Calculated properties

Q: What does HSE06 hybrid DFT give for SrH$_4$O$_2$BrCl (No. 8) (remark: doubtful: it relaxed to a cell whose proportions differ from the given one's by over 8%)?
A: The electron effective mass is 0.46 m0.

Task: estimate the MACE-MPA-0 (machine-learned potential) result for Pd2Ni2GeSi (P4mm).
Answer: arithmetic mean of the Voigt and Reuss shear moduli 37.70 GPa, Hill Young's modulus E$_H$ 104.5 GPa, elastic tensor component C$_{11}$ 165.7 GPa, elastic tensor component C$_{12}$ 152.3 GPa, elastic tensor component C$_{13}$ 121.0 GPa and elastic tensor component C$_{33}$ 268.0 GPa

Q: What does DFT (PBEsol) give for Mg$_4$Te$_3$Se (No. 221)?
A: The atomic volume is 24.5 Å^3/atom.

Task: estimate the DFT (PBEsol) result for PtNiCo$_4$Fe$_2$B$_4$ (No. 38).
Answer: magnetic moment per atom 0.66 μ_B/atom

Q: What does r2SCAN meta-GGA give for calcium rhodium phosphide (CaRhP) (No. 109)?
A: The DOS near E$_F$ (about ±0.2 eV) is 0.433 states/eV per atom, the orientationally averaged unscreened plasma frequency is 3.331 eV, the Drude ħω_p (ab-plane component) is 3.401 eV, the Drude plasma frequency for light polarized along c is 3.188 eV, the ⟨ρλ⟩ (orientational average) is 21.73 10⁻¹⁶ Ω m² and the product of resistivity and electron mean free path in the ab plane is 18.51 10⁻¹⁶ Ω m².

Task: estimate the SevenNet-l3i5 (machine-learned potential) result for thorium thallium indium fluoride (ThTlInF$_6$) (No. 174).
Answer: atomic volume 18.1 Å^3/atom

Task: estimate the r2SCAN meta-GGA result for B19 IrW (No. 51) (-2.25% equibiaxial strain in (010), other strain components zero).
Answer: lowest optical phonon frequency at Γ (imaginary shown as negative) 105.5 1/cm

Q: What does WC give for SrCaZn intermetallic (No. 129)?
A: The DOS near E$_F$ (about ±0.2 eV) is 1.212 states/eV per atom.

Q: What does DFT (PBEsol) give for barium scandium silver oxide (Ba$_2$ScAgO$_4$) (No. 123)?
A: The hole effective mass (harmonic mean over directions) is 0.868 m0, the arithmetic mean of the Voigt and Reuss shear moduli is 35.22 GPa, the Hill Young's modulus E$_H$ is 93.74 GPa, the elastic tensor component C$_{11}$ is 173.9 GPa and the elastic tensor component C$_{12}$ is 50.79 GPa.

Task: estimate the DFT (PBEsol) result for AgCsH$_2$I$_4$ (No. 97) (lattice parameters set to CsKH$_2$I$_4$ values).
Answer: theoretical energy band gap 0.82 eV

Q: What does HSE06+BSE give for Sr5MgS6 (C2/m)?
A: The RI at 589 nm (incl. excitons) is 2.373.

Q: What does optPBE-vdW give for W6RuCo (Pm-3)?
A: The heat of formation is 0.13 eV atom⁻¹.

Task: estimate the MACE-MPA-0 (machine-learned potential) result for Ce3InN (Pm-3m).
Answer: atomic volume 23.8 Å^3/atom

Q: What does r2SCAN+D3(BJ) give for Nb$_2$SrCaBa$_2$O$_9$ (No. 164) (remark: doubtful: the cell and its end members may not have kept one structure)?
A: The energy of mixing ΔE$_{mix}$ (reference states: Ba$_3$SrNb$_2$O$_9$ and Ca$_3$SrNb$_2$O$_9$, both in space group P-3m1) is 21.12 meV/atom.

Task: estimate the optB88-vdW result for KIrS2 (R-3m).
Answer: electron effective mass 0.41 m0

Q: What does rev-vdW-DF2 give for HfPdZn$_2$ intermetallic (No. 123)?
A: The theoretical energy band gap is 0.00 eV.

Task: estimate the LDA (VWN) result for V$_2$CGe (No. 194).
Answer: DOS near E$_F$ (about ±0.2 eV) 0.657 states/eV per atom

Q: What does r2SCAN meta-GGA give for In3Y2SbTe6 (Cm)?
A: The bulk modulus is 21 GPa.

Q: What does DFT (PBEsol) give for lanthanum scandium phosphide (LaScP$_2$) (No. 123) (lattice parameters set to LaYP$_2$ values)?
A: The mean nearest-neighbour (NN) spacing is 2.896 angstrom and the avg. NN distance at the Sc site (6 neighbors) is 2.901 angstrom.

Q: What does revTPSS give for VWAgPt (Pmmm)?
A: The heat of formation is 0.16 eV atom⁻¹.

Task: estimate the HSEsol result for Be$_2$Li$_2$PAs (No. 99).
Answer: electron effective mass 0.31 m0

Q: What does OFR2 give for B$_3$AlP$_3$As (No. 38) (external pressure of 1.5 GPa)?
A: The DOS near E$_F$ (about ±0.2 eV) is 0.022 states/eV per atom.

Q: What does HSE12s give for Ge$_5$SSe$_2$Te$_2$ (No. 8)?
A: The electron effective mass is 0.25 m0.

Q: What does r2SCAN0 give for chalcopyrite MgSiN$_2$ (No. 122) (external pressure of 10 GPa)?
A: The theoretical energy band gap is 5.93 eV.
As measured, MgSiN2 (Pna21) at ambient pressure has a band gap of 5.6 eV (X-ray emission and absorption).